Task: estimate the RPA+rSE@PBEsol//r²SCAN+rVV10 result for HBr adsorbate on the (0001) surface of α-quartz SiO2 with a geminal silanol coverage of 9.7 per nm² (coverage 0.70 per nm², intact) (remark: not checked against measurements).
Answer: adsorption energy (negative if bound) -0.24 eV